Crystal, Space group, Case, Functional, Remark, Arrhenius activation energy at 300 °C of the net-transport (not tracer) diffusivity of Nb (along c) [eV], Log10 of the net-transport (not tracer) diffusivity of Nb in cm²/s at 100 °C (along c), Log10 of the net-transport (not tracer) diffusivity of Nb in cm²/s at 300 °C (along c), Log10 of the net-transport (not tracer) diffusivity of Nb in cm²/s at 400 °C (along c)
niobium trialuminide, I4/mmm, "0.2 at% Nb above stoichiometry, D0_22 (tI8) polymorph", RPBE + transition-state theory with r²SCAN vibrations, the same calculation in r2SCAN missed its lab check on diffusion in compounds; leaves out a mechanism that could be faster; a lower path may exist, 2.53, -37.9, -26.0, -22.7